Computed values

1. Pd2Si (P-62m), Ge migration by the vacancy mechanism, on Pd's site, paired with a vacancy of Pd: r2SCAN (remark: not checked against measurements; the host rearranges differently round the pair and the lone vacancy) solute–vacancy binding enthalpy at 0 K (positive when the pair is bound) 0.62 eV
2. interstitial Ga near the interface of amorphous Al2O3 on amorphous InGa3Zn2O8, 1.8 Å into the amorphous InGa3Zn2O8 from interface 1, bonded to 4 O at charge +3, bonded to 3 O + 1 Zn at charge +1: HSE06 (remark: one site in one model; the glass itself may hold the carrier; includes a wider rearrangement of the stack; not converged with the cell's size; an unsure charge correction; its depth differs with its charge; this method missed its lab check) (+3/+1) charge transition level above the VBM of amorphous InGa3Zn2O8 2.83 eV, depth of the (+3/+1) defect level below the conduction band edge of amorphous InGa3Zn2O8 0.03 eV, (+3/+1) charge transition level above the VBM of amorphous Al2O3 2.58 eV, depth of the (+3/+1) defect level below the conduction band edge of amorphous Al2O3 2.86 eV
3. CH3N(CH)CH3 on the mixed aluminum/ruthenium-terminated RuAl (110) surface: optB88-vdW//rev-vdW-DF2 (remark: the same calculation in rev-vdW-DF2 missed its lab check) formation energy taking CH4(g), NH3(g) and H2(g) as reference states 2.23 eV
4. aluminum nitride, strontium substitutional on aluminum, charge +1, spin 1, about Cs symmetry, nucleus: Sr with 5 N at 2.28 to 2.90 Å, part of the defect, 2.3 Å from the atom with the most spin: HSE06 (remark: the isotropic part lacks core polarization) strontium-87 Fermi-contact hyperfine coupling -26.5 MHz, axial hyperfine constant b(⁸⁷Sr) (with A∥ = a + 2b) -6.19 MHz
5. reaction Rh(EtCp)(cod)* → Rh(cyclo[CH2CH2CHCHCH2CHCHCH])(EtCp)* + H* on Rh(111) precovered with 1.3 (EtCp) per nm², 1.57 nm² cell, cod: 1,5-cyclooctadiene: optB88-vdW//rev-vdW-DF2 (remark: the same calculation in rev-vdW-DF2 missed its lab check on clean surfaces' barriers) E_a from the adsorbed reactant 0.56 eV, E_TS(covered) − E_TS(clean), both relative to the gas phase 0.05 eV
6. aluminum arsenide, oxygen substitutional on arsenic, charge -1, Cs symmetry, local vibrational mode: the highest of 8: RPBE at r2SCAN's lattice harmonic wavenumber for a supercell of 64 lattice sites with single-k-point sampling 579 cm-1
7. interstitial oxygen near the SiO2-on-Si0.5Ge0.5(001) interface, Si0.5Ge0.5 strained to Si, 0.9 Å from interface 2 toward the Si0.5Ge0.5 bulk, bonded to 1 Ge and 1 Si when q = 0, to 2 Si when q = -2: r2SCAN (remark: one site in one model; one charge is only metastable; its rebonding leaves an atom further out short of a bond; its depth differs with its charge; the same calculation in HSE06 missed its lab check) defect transition level (0/-1) above E_V of Si0.5Ge0.5 1.23 eV, defect transition level (0/-2) above E_V of Si0.5Ge0.5 0.93 eV, defect transition level (-1/-2) above E_V of Si0.5Ge0.5 0.62 eV
8. cubic zinc sulphide, germanium substitutional on zinc, μ_i = μ_i(pure element) for every species: r2SCAN with HSE06 band edges (remark: not checked against measurements) energy of defect formation with the Fermi level at the gap centre 2.84 eV, lowest-formation-energy charge state at midgap 0.00 e
9. diffusion of the pair of substitutional Ti and a vacancy on Ni sites in bulk MnP-type NiSi: PBEsol (remark: not checked against measurements) migration activation energy 2.31 eV
10. non-crystalline HfO2 confined between the (001) faces of two Ti3AlC electrodes, added O atom (bonded to 1 Al at 1.84 Å and 4 Ti at 2.03 to 2.08 Å; 4.0 Å into the electrode from the electrode's outer plane) at interstitial O (4.0 Å into the electrode from the electrode's outer plane) in a stack: PBEsol ΔSCF on r2SCAN geometries (remark: atoms' shifts narrowly missed their lab check; one small model of the interface; the stack's own moments are left out) O 1s core-electron binding energy (CEBE) from the Fermi level, with one-line calibration to experiment 531.80 eV
11. amorphous SiO2 surface with OH at an areal density of 4.1 nm⁻², C atom (bonded to H and 2 C; one of 4 alike) of intact adsorbed MgCp2, surface coverage 0.69 nm⁻²: PBEsol ΔSCF on r2SCAN+rVV10 geometries (remark: not checked against measurements; one small patch, and a learned potential made the glass; the surface is metastable, as it has a lower form; partly dissociated, with a bond stretched by over 18%) C 1s core-level shift (CLS) referenced to the C atom with H, 2 C and Mg neighbors in an isolated MgCp2 molecule -0.92 eV
12. NH2/NH-terminated β-Si3N4(0001) (6.0 NH2 nm⁻², 6.0 NH nm⁻²), band of the Si-N stretch of NH2 bonded to Hf and Si (mixed with the Si-N stretch of NH bonded to Hf and Si; symmetric Si-N stretch of N bonded to Hf and two Si; the higher in wavenumber of 2 such; 2 modes per cell) at the reacting site after the step N-H* + N-HfCl3* → (N)2HfCl2* + HCl (earlier: HfCl4 binds at N-H and loses Cl as HCl), computational cell 1.5 nm² in area: r2SCAN+rVV10 (remark: the product may have lower forms) bond length averaged over the stretching bonds 1.751 angstrom, longitudinal interatomic force constant (Cartesian IFC) of the bond 17.9 eV/Å², weight of the assigned motion in the band 43 %
13. trimolybdenum silicide (#223), diffusion of interstitial argon, highest saddle point along the three-dimensional migration path, Ar adjacent to 1 Si and 4 Mo: r2SCAN (remark: rough, from a coarse k-mesh) relaxation volume ΔV_rel 23.6 Å3
14. YAl3N4 (Cm), Au on Al's site, an ordered alloy, on the 2a site with 4 N neighbours at a mean 1.96 Å: G₀W₀@r2SCAN + r2SCAN relaxation energies (remark: spin-orbit coupling matters here, and is left out; less sure for a partly filled d or f shell; a charge may not be stable; an unsure finite-size correction; the carriers may be the host's own; the host's gap may be too narrow; not converged with the cell's size; not checked against measurements) (3+/4+) charge transition level above the VBM 0.23 eV
15. Si(100)-(2×1) with one NH2 and one H on each dimer (NH2 all on the same side of the row) and adsorbed Mo(CO)6, molecular adsorption, coverage 0.85 nm⁻²: RPBE-D3//r2SCAN+rVV10 (remark: not checked against measurements) binding energy to the surface (negative if bound) -0.43 eV
16. amorphous In-Ga-Zn oxide (In:Ga:Zn = 5:1:3), O atom (bonded to 2 In and 2 Zn at 1.90 to 2.18 Å), defect-free, quenched sample 6: HSE06 on r2SCAN geometries (remark: such values missed their lab check; a learned potential made the glass) ¹⁷O quadrupole coupling constant (C_Q) 1.23 MHz
17. boron in-diffusion at Cu(100), B coverage 1.7 × 10¹⁴ cm⁻², on-surface → subsurface (to 2.15 Å depth), lowest-energy site for each: RPBE + harmonic transition-state theory on rescaled rev-vdW-DF2 geometries and vibrations (remark: not checked against measurements) log₁₀(k/s⁻¹) at 200 °C 7.7, log₁₀(k/s⁻¹) at 300 °C 8.6, log₁₀(k/s⁻¹) at 400 °C 9.3
18. bare GaAs(110), Si atom (in Cl2HSi; bonded to H and 2 Cl, and to As of the surface) of reacted SiHCl3 (split into Cl2HSi (on As) and Cl (on Ga)), coverage 0.74 per nm²: r2SCAN ΔSCF on r2SCAN+rVV10 geometries (remark: its lab check passed, but had no case like this; other products may be lower) Si 2p3/2 BE (vs. E_vac of the adsorbate-free surface, one-point calibration to experiment) 107.05 eV
19. phosphorus-doped 2H-WSe2 (P63/mmc) at a doping level of 3.2×10²⁰ atoms/cm³ (1% Se-site substitution), layered bulk, neutral dopants in a periodic supercell, undoped r2SCAN+rVV10 lattice parameters, without SOC: TASK on r2SCAN+rVV10 geometries (remark: the same calculation in HSE06 missed its lab check; the sampled k-points may miss some valleys) optical mass m_opt with the acceptors replaced by host atoms and jellium at the same hole count 0.820 m₀, unscreened Drude plasma frequency of the pure host with equivalent jellium-compensated hole doping 0.736 eV
20. gaseous Al(NEtMe)3, name: tris(ethylmethylamido)aluminium: binary-encounter-Bethe (BEB) theory on G0W0 levels//ωB97X-D3(BJ) (remark: this method missed its lab check) total electron-impact ionization cross section at the peak 38.1 Å²
21. a shorted capacitor of wurtzite GaN (0001) between Nb(110) electrodes, 8 cation planes thick, bcc Nb strained to fit the film, single domain, planes counted from the interface that the polarization points away from: r2SCAN+rVV10 (remark: not checked against measurements; an electrode reconstructed; an interface reacted) plane-resolved DOS at E = E_F in cation plane no. 7 0.033 per eV per cation, plane-resolved DOS at E = E_F in cation plane no. 8 0.11 per eV per cation
22. amorphous In-Ga-Zn oxide (In:Ga:Zn = 1:4:1), O atom (bonded to 1 Ga and 2 Zn; 3.75 Å from the defect) at an O vacancy (charge +2; the missing O was bonded to 2 Ga and 1 Zn; nearest metals Zn at 2.0 Å, Ga at 2.4 Å, Ga at 3.0 Å, Zn at 3.5 Å and In at 3.6 Å): LAK on r2SCAN geometries (remark: such values missed their lab check; a learned potential made the glass) ¹⁷O quadrupole coupling constant (C_Q) 4.32 MHz
23. amorphous 10:1:1 indium-gallium-zinc oxide, Ga atom (with a share of the trapped electrons; neighbours O at 1.91, 1.92 and 1.96 Å; nearest metal In at 2.80 Å; 1.59 Å from the defect) at an O vacancy with one H 3.3 Å away (charge -1; as H on metal; the missing O was bonded to 2 Ga and 1 Zn; the metals nearest to the vacant site are Ga at 1.6 Å, In at 2.0 Å, Ga at 2.2 Å, Zn at 3.3 Å and In at 3.7 Å): HSE06 on r2SCAN geometries (remark: such values missed their lab check; a learned potential made the glass; it may ionize in a larger cell; metals trap two of the electrons, and in HSE06 such forms are almost never as stable as charge +1; includes a lasting rearrangement of the glass) nuclear quadrupole coupling constant C_Q of ⁷¹Ga -18.9 MHz, electric field gradient asymmetry parameter 0.81
24. rutile MgF2 (P42/mnm), C on Mg's site: HSE06 (remark: the host's gap may be too narrow) (2-/-) charge transition level above the VBM 7.15 eV, (2-/-) charge transition level below the CBM 2.32 eV
25. reaction WO2Cl2(g) + 3/2 HCHO(g) → W(s) + 3/2 CO2(g) + 2 HCl(g) + 1/2 H2O(g): RPBE//rev-vdW-DF2 (remark: this method missed its lab check, putting depositions too far uphill) electronic energy change of the reaction, ΔE 0.47 eV, reaction free energy ΔG(T = 200 °C, p_i = 1 bar for each gas) -0.35 eV, reaction free energy ΔG(T = 300 °C, p_i = 1 bar for each gas) -0.50 eV, reaction free energy ΔG(T = 400 °C, p_i = 1 bar for each gas) -0.66 eV
26. HfSiO4 (I41/amd), Re on Hf's site: r2SCAN with HSE06 band edges (remark: such peaks were too low in GaN) peak photon energy emitted if electron capture by the +1 charge state is radiative 2.45 eV
27. otherwise clean GaN(10-10), with one Sc atom in the nearest like top site that isn't bonded to the site, reaction CH3* + H* → CH4(g) (recombinative desorption) at two bonded surface atoms (Ga-CH3 and N-H), 1.32 nm² cell: r2SCAN+rVV10 ΔE_ZPE of activation -0.15 eV, ΔE_ZPE of the reaction, with the products at infinite separation -0.07 eV
28. calcium fluoride (#225), yttrium substitutional on calcium adjacent to a sodium substitutional on calcium, lowest-energy configuration for each charge state: HSE06 (remark: the supercell may bias an open shell's anisotropy; not checked against measurements) formation energy change ΔE_form at the VBM for defect charge +1 and a -1.5% hydrostatic change in cell volume 16 meV, formation energy change ΔE_form at the VBM for defect charge +1 and a +1.5% hydrostatic change in cell volume -20 meV, ΔE_f at -2% biaxial strain in the (001) plane, lowest-energy defect orientation, q = +1, E_F = E_VBM 29 meV, ΔE_f at +2% biaxial strain in the (001) plane, lowest-energy defect orientation, q = +1, E_F = E_VBM -30 meV, formation enthalpy change of the defect in charge state +1 with uniaxial loading along [110] to -1% strain, preferred orientation, Fermi energy at the valence-band edge 3 meV, formation enthalpy change of the defect in charge state +1 with uniaxial loading along [110] to +1% strain, preferred orientation, Fermi energy at the valence-band edge -6 meV
29. pristine Mo(110), band of the antisymmetric Mo-N stretch of NH bonded to three Mo (the higher in wavenumber of 2 such; one mode per cell) at the reacting site after the step NH2* → NH* + H* (earlier: NH2 is adsorbed alone), computational cell 1.1 nm² in area: PBEsol (remark: such values missed their lab check in r2SCAN+rVV10; the product may have lower forms) wave number (harmonic) 422 cm-1
30. GaN(10-10), with one F on each top Ga and one H on each top N, surface F atom (bonded to Ga, and to Hf of the adsorbate; level with the adsorbate-free surface's top heavy atom) beside reacted HfCl4 (turned into Cl4FHf (with F from the slab, on F and Ga)), surface coverage 1.01 nm⁻²: r2SCAN on r2SCAN+rVV10 geometries (remark: other products may be lower) atoms-in-molecules (AIM) charge on F in the ground state -0.77 e, final-state partial charge on F from Bader analysis, including the charge of the core hole -0.03 e
31. H-saturated diamond(100)-(2×1) dimer rows, one H per dimer atom, etch step (*C)CH3 + H(g) → *C• + CH4(g) (H• breaking the last C-C back bond; once the site has reacted with 2 H2), periodic surface cell, 1.01 nm² in area: transition-state theory on ωB97M-V//r2SCAN+rVV10 with a CCSD(T) cluster correction (remark: this method missed its lab check on barriers; semilocal DFT tends to lower or remove radicals' barriers) log10 of the rate per vacant site in s⁻¹ for barrier crossing from the gas phase, 1 Torr and 25 °C -4.8, log10 of the rate per vacant site in s⁻¹ for barrier crossing from the gas phase, 1 Torr and 250 °C -0.3, log10 of the rate per vacant site in s⁻¹ for barrier crossing from the gas phase, 1 Torr and 600 °C 2.1
32. amorphous 2:1:1 indium-gallium-zinc oxide, O atom (bonded to 4 In; 3.38 Å from the defect) at interstitial H (charge +1; as a hydroxyl; nearest metals Zn at 2.5 Å, In at 2.5 Å, Ga at 2.7 Å, In at 2.7 Å and In at 2.9 Å): HSE06 on r2SCAN geometries (remark: such values missed their lab check; a learned potential made the glass; includes a lasting rearrangement of the glass) ¹⁷O quadrupole coupling constant (C_Q) -2.32 MHz